First-principles data

PBE0 predicts that GaInBN3 [P3m1] has a calculated E<sub>g</sub> (direct) of 2.531 eV.
hybrid DFT (HSE06) gives PbZn4SeTe4 [R3m] a calculated E<sub>g</sub> (direct) of 1.459 eV.